formula & space group & functional & calculated electronic band gap [eV] \\
\hline
CuAlW2O8 & P-3m1, #164 & HSE06 & 3.86 \\
MnPdO4 & C2/m, #12 & vdW-DF2 & 0.50 \\
Ag12NiIn3 & P4/mmm, #123 & PBEsol & 0.00 \\
SrMoSe3 & Pm-3m, #221 & r²SCAN & 0.00 \\